DFT results

Task: estimate the HSE06 on r2SCAN geometries result for an O atom (bonded to 1 In and 2 Ga at 1.82 to 2.09 Å) (the higher in coupling of 2 such) in low-density non-crystalline InGaZnO4 (mass density 4.75 g/cm³) (quenched, defect-free, sample ID 3) (remark: such values missed their lab check; a learned potential made the glass).
Answer: ¹⁷O quadrupolar coupling constant C_Q 5.52 MHz

Task: estimate the ωB97M-V/SMD//B3LYP-D4 result for the Si-N cleavage reaction in the SiN_x wet etch by aqueous HCl (model cluster Si(NHSiH3)2F-NHSiH3) (associative mechanism, 3 additional explicit waters, preformed etchant complex at 1 mol/L) (remark: this method missed its lab check; ωB97M-V's Si-N barriers are far below those from measured etch rates).
Answer: Gibbs free energy barrier at 25 °C (largest rise from the reactants or any preceding minimum, including off-path minima) 85.7 kJ mol⁻¹ and log10 k (Eyring, per bond, k in s⁻¹, 25 °C, 1 M preassociated etchant) -2.2

Task: estimate the rev-vdW-DF2//r2SCAN+rVV10 result for the reaction Ru(dmbd)(CO)3 → C9H9O3Ru* + H* (dissociative adsorption; dmbd = 2,3-dimethylbutadiene) on unpassivated Pt(111) surface (cell cross-section 1.07 nm² parallel to the surface) (remark: r2SCAN+rVV10 missed its lab check on barriers; a higher saddle may lie on the way; its electronic state is in doubt).
Answer: E_a (relative to the adsorbed state) 1.11 eV, TS energy vs. separated reactants -1.16 eV, reverse activation energy 0.94 eV and E_a,overall (largest energy increase from any state to a later one) 1.11 eV

Task: estimate the ωB97M-V/C-PCM//B3LYP-D4 result for CH3COOH(aq) + SiF(NH2)2(NHSiH3)(aq) → SiF(NH2)2(OC(O)(CH3))(aq) + SiH3(NH2)(aq) (non-ionized species at 1 mol·L⁻¹ in pure water, solvent not modeled explicitly) (remark: checked against only a few measurements).
Answer: Gibbs free energy of reaction at 25 °C -20.7 kJ mol⁻¹

Task: estimate the rev-vdW-DF2//r2SCAN+rVV10 result for the reaction SiH2Cl2(g) → SiH2Cl* + Cl* (dissociative adsorption; the two halves go to the two atoms of one dimer) at whichever two nearby dimer atoms give the lowest path (bare Si and bare Si) on clean Si(001)-2×1, strained by −1.5% in its plane (2.29 nm² cell) (remark: not checked against measurements).
Answer: ΔE_ads before reaction (negative if bound) -0.43 eV and reaction energy ΔE, separated reactants → product -2.14 eV

Q: What does transition-state theory on RPBE with r2SCAN+rVV10's prefactor give for a single Rh adatom at a close-packed step of Mo(110) (remark: the same calculation in r2SCAN+rVV10 missed its lab check on barriers)?
A: The rate constant k(25 °C) per path for descent of the step by hopping is 3.7e-05 s⁻¹, the rate constant k(100 °C) per path for descent of the step by hopping is 0.084 s⁻¹, the rate constant k(250 °C) per path for descent of the step by hopping is 560 s⁻¹ and the rate constant k(400 °C) per path for descent of the step by hopping is 74000 s⁻¹.

Q: What does r2SCAN+rVV10 with PBEsol's Born charges and ε∞ give for Ruddlesden-Popper Sr4Ti3O10 with 1 La_Sr + 1 Al_Ti in a supercell of 2 formula units (lowest arrangement found, stress-free, space group C2, the ideal Ruddlesden-Popper cell's axes a ≤ b, single domain at 0 K and fixed strain) (remark: this method missed its lab check; the soft mode is very sensitive to the pseudopotentials)?
A: The a-axis large-signal dielectric constant κ for a ±1 MV/cm field swing is 103, the a-axis polarisation induced by a field of 1 MV/cm is 9.00 μC/cm2 and the energy storage density at 1 MV/cm along the a axis is 3.82 J/cm³.

Task: estimate the scalar-relativistic MP2 result for an isolated pair of neutral N and Sb atoms (lowest electronic state found, spin-unrestricted) (remark: unlike r2SCAN's).
Answer: difference between the numbers of majority- and minority-spin electrons at 1 Å 0.00